DFT results

formula, case, method, remark, result
H at an interstitial site in amorphous In-Ga-Zn oxide (In:Ga:Zn = 1:2:1 at. ratio), 171-atom model no. 1, HSE06 + transition-state theory with r2SCAN prefactors, "a learned potential made the glass; the activation energy is too high, to judge by measurements", "log10 of the diffusivity's Arrhenius prefactor in cm²/s (charge +1, 100 to 400 °C) -1.2"
"H-terminated diamond(111), with one H on each top C atom", "ordered monolayer of the alkene C20H40 (C-H* + R-CH=CH2 → C-CH2CH2R*, R = octadecyl), packing density 3.65 molecules/nm², 1 per supercell", BEEF-vdW on rev-vdW-DF2 geometries, not checked against measurements, "reaction energy per molecule (from the uncoated surface and the gas, negative if favourable) -1.17 eV"